DFT results

| Compound | Space group | Method | Result |
|---|---|---|---|
| Ba2H3F18AsB2 | P63/mmc | r2SCAN with spin–orbit coupling | magnitude of the valence-band spin splitting 0.00 meV; spin-splitting coefficient αVB 0.00 eV Å; spin splitting of the conduction band 0.00 meV; linear spin-splitting coefficient of the conduction band 0.00 eV Å |
| PaLiCsTe3 | P21/m | r2SCAN+rVV10 shifted to the HSE06 gap | calculated absorption edge offset above Eg 0.13 eV; optical absorption edge at 10 μm⁻¹ (direct transitions only) 3.67 eV; direct-transition absorption coefficient α(589 nm) 0.00 per μm; ideal PCE at 0.5 μm absorber thickness (direct transitions only) 11.8 % |
| calcium metaborate(II) | - | r2SCAN | elastic stiffness constant C44 38.7 GPa; elastic stiffness constant C55 92.1 GPa; elastic stiffness constant C66 39.5 GPa |
| Li5SbS | P4/mmm | HSE06 | calculated E_gap 1.1 eV |
| Fe5B2P | I4/mcm | r2SCAN | reflectance at a wavelength of 450 nm 47 %; reflectance at a wavelength of 550 nm 49 %; reflectance at a wavelength of 633 nm 54 %; reflectance at a wavelength of 650 nm 54 % |
| ZnRu2Hf | P4/mmm | r2SCAN | modulus of the ruthenium nuclear quadrupole coupling e²Qq/h 61.3 MHz; highest Ru NQR frequency 17.1 MHz; principal component of the electric field gradient at the zinc site 0.57 ×10²¹ V/m²; Zn-site field-gradient asymmetry parameter 0.00; modulus of the zinc nuclear quadrupole coupling e²Qq/h 1.69 MHz; highest Zn NQR frequency 0.506 MHz |
| PaBa2Na3S6 | C2/m | r2SCAN+rVV10 shifted to the HSE06 gap | n(0) 2.13; ε∞ 4.54; real refractive index (589 nm) 2.23; double refraction at long wavelengths 0.064; birefringence at 589 nm 0.071; V-number 14 |
| FeMn2Sr8N8 | C2/m | r2SCAN | principal component of the electric field gradient at the manganese site -2.31 ×10²¹ V/m²; Mn-site field-gradient asymmetry parameter 0.11; modulus of the manganese nuclear quadrupole coupling e²Qq/h 18.5 MHz; highest Mn NQR frequency 5.53 MHz; principal component of the electric field gradient at the iron site -18.1 ×10²¹ V/m²; Fe-site field-gradient asymmetry parameter 0.03 |
| IrNbTi4 | C2/m | r2SCAN | volume per atom 16 A^3/atom |
| In3IrSc12 | P4/mmm | r2SCAN | Sc 3d electron count per atom (filled states) 1.9; DOS-weighted average of E − EF over occupied Sc 3d states -1.21 eV; Ir 5d electron count per atom (filled states) 8.0; DOS-weighted average of E − EF over occupied Ir 5d states -2.69 eV; In 5s electron count per atom (filled states) 1.3; DOS-weighted average of E − EF over occupied In 5s states -5.83 eV |
| Zn2SrSi2 | P21/m | r2SCAN | imaginary part of the interband dielectric function at 3 eV 25; imaginary part of the interband dielectric function at 5 eV 7.1 |
| Nb3SeIBr3Cl3 | P3m1 | r2SCAN+rVV10 | minimum niobium–chlorine bond distance d_min 2.42 Å; minimum niobium–selenium bond distance d_min 2.52 Å; minimum niobium–bromine bond distance d_min 2.69 Å; minimum niobium–iodine bond distance d_min 2.98 Å |